orthorhombic AlVO4 (aluminum vanadate) in Cmcm
functional: BLYP
mean atomic volume: 11.5 Å³/atom

cubic In2 O1 Ti6 in Fm-3m
functional: r²SCAN
enthalpy of formation: -0.83 eV/atom